SiO2/Al0.25Ga0.75N system (polar Al0.25Ga0.75N orientations), model's only N atom bonded to three Al and one Ga in the Al0.25Ga0.75N in a stack by PBEsol on HSE06 geometries (remark: atoms' shifts narrowly missed their lab check; one small model of the interface) -> initial-state N 1s binding-energy shift (relative to the mean line inside the Al0.25Ga0.75N) -0.24 eV